DFT results

According to r2SCAN meta-GGA, ReSnTeS2Se in Cm (+1.5% biaxial strain in the (010) plane) has a longest S–X distance (X = first-shell neighbor) of 2.572 Å and a strain component in the direction normal to (010) of -0.388 %.

According to GGA-PBEsol, monoclinic Au2C2N2SeS in #6 has a mh* (harmonic average over directions) of 0.935 m_0.

At the BEEF-vdW level, orthorhombic MoIr5 in #65 shows a volume per atom of 14.8 Å3/atom.

According to PET-OMat-S (machine-learned potential), W2CrMn3 in R-3m has an elastic stiffness c44 of 76.04 GPa, a ν_VRH of 0.351, a longitudinal sound velocity vl (polycrystalline) of 5.267 km s⁻¹, a transverse wave speed cT in a polycrystalline solid of 2.525 km s⁻¹ and a θD from the mean sound velocity of 363.3 K.

At the WC level, monoclinic Ti2SiGe in #12 shows a calculated bandgap of 0.00 eV.

At the MS-B86bl level, hexagonal PdTiNi2Ge2 in #187 shows a formation energy from the elements of -0.27 eV/atom.

According to r2SCAN+SOC, tetragonal YPd5Al4 in #123 (uniaxially strained by +1.5% along [100], zero transverse strain) has a calculated bandgap of 0.00 eV.

At the r2SCAN+rVV10 level, GeSe3 in P21/m (-0.8% biaxial strain in the (001) plane) shows a calculated bandgap of 0.00 eV. As measured, GeSe3 (amorphous) has an optical gap of 2.12 eV (film, evaporated, annealed at 250 C, Tauc plot).